Computed values

According to B3LYP-D4/C-PCM, the first intermediate in the aqueous cleavage of the W-O bond of WO2(OH)-OWO2OH (a cluster model of WO3) by oxalic acid (3 further explicit waters, etchant at 1 mol/L, a path on which the metal first binds the new group; at this point: with the bond whole and a new group other than water on the metal) has a W-O distance (bond to the leaving group) of 1.952 Å.
According to ωB97X-D3(BJ), the protonolysis reaction WO(CH3O)2Cl2(g) + CH3OH(g) → WO(CH3O)3Cl(g) + HCl(g) has a W-O distance (new bond in the first product) of 1.88 Å, a W-O Mayer bond order (new bond in the first product) of 1.08, a Hirshfeld charge on the W in the first product of 0.83 e, a H-Cl distance (new bond in the second product) of 1.28 Å and a H-Cl Mayer bond order (new bond in the second product) of 0.99.